First-principles data

Calculations on a Seᵢ⁰ center in Pt₂S₂SeTe [No. 6] (24 atoms per supercell, pure elements as reference) with r²SCAN (remark: doubtful: it includes the strain energy of another functional's geometry) yield an energy of formation of 3.2 eV.